InGaZnO4 in the amorphous phase, O atom (neighbours Zn at 1.91 Å (which has 4 O), Zn at 2.01 Å (5 O), In at 2.18 Å (5 O), In at 2.32 Å (6 O); 1.87 Å from the defect) at an O vacancy holding one H (charge +1; as H on metal; the missing O was bonded to 1 In, 1 Ga and 1 Zn; nearest metals In at 1.9 Å, Ga at 2.3 Å, Zn at 2.4 Å, In at 2.8 Å and In at 3.4 Å) by r2SCAN (remark: not checked against measurements; a learned potential made the glass; without the cell's charged background, about 0.2 eV higher per unit of positive charge; with the core hole its sign may differ) => initial-state ΔBE(O 1s) vs. the O mean in the defect-free film 0.32 eV, ΔE_B(O 1s, initial state) with respect to the same site in the defect-free cell 0.78 eV